Calculated properties

Formula  System  Method  Remark  Estimated asymptotic outward kinetic energy of MoF for an initial recoil energy of 7.331 eV [eV]  Estimated asymptotic outward kinetic energy of MoF for an initial recoil energy of 10.23 eV [eV]
(100) surface of molybdenum, initially bare, with 5.1 fluorine atoms added per square nanometer  recoil ejection of MoF from the surface, kick along the outward normal to the group MoF as a whole with ligands that it shared with its neighbours, which has 9 Mo-Mo and 1 F-Mo bonds to the surface and whose Mo lies 1.48 Å below the highest atom, 0.79 nm² cell at 0 K  r2SCAN molecular dynamics  not checked against measurements; r2SCAN probably overstates the slab's magnetism  0.11  3.10